First-principles data

K$_2$SnPbF$_6$ [Pm, #6] / hybrid DFT (HSE06) (remark: doubtful: it includes the strain energy of another functional's geometry) / energy of mixing from KSnF3 and KPbF3 in the P21/m structure 0.827 meV/atom